DFT results

According to DFT (r2SCAN), BiNbO$_4$ (bismuth orthoniobate) (space group P$\bar{1}$, #2) has a mean Bader atomic volume of bismuth of 18.2 Å3, a mean Bader atomic volume of niobium of 9.2 Å3 and a mean Bader atomic volume of oxygen of 13.8 Å3.

At the r²SCAN+rVV10 level, C6H8O5 (space group P2/c) shows a formation energy per atom of -0.61 eV/atom.

At the DFT (r2SCAN) level, α-tungstia (space group P4/ncc, #130) shows an electron effective mass in the ab plane of 0.21 m_e. Experimentally, WO3 (P21/c) has an electron mass of 0.9 m_e (298 K, approximate value).

At the r²SCAN+U level, NaTl$_2$WF$_6$ (space group C2/m, #12) shows a volume per atom of 16.1 A^3/atom.